Calculated properties

adsorbed CH3CH(CH3)OH → adsorbed CH3C(CH3)OH + adsorbed H on Ru(0001) bearing 3.1 Me-amd ligands per nm², 1.59 nm² cell, Me-amd: N,N'-dimethylacetamidinate / rev-vdW-DF2 (remark: the barrier may be too high, as the path starts above the reactants' lowest state) / carbon-hydrogen distance in the activated complex (bond being broken): 1.50 Å / magnitude of the imaginary vibrational wavenumber at the saddle point, slab kept rigid: 814 cm-1 / q_Bader(ads) at the TS: -0.16 e / zero-point vibrational energy correction to the forward reaction barrier: -0.16 eV
the reaction cyclo[C(CH3)(O)CHCHCHCH]* + O* → cyclo[C(CH3)(O)CHCCHCH]* + OH* on Rh(100) / rev-vdW-DF2 / carbon-hydrogen distance in the activated complex (bond being broken): 1.40 Å / hydrogen-oxygen distance in the activated complex (bond being formed): 1.33 Å / magnitude of the imaginary vibrational wavenumber at the saddle point, slab kept rigid: 1649 cm-1 / q_Bader(ads) at the TS: -1.29 e / zero-point vibrational energy correction to the forward reaction barrier: -0.15 eV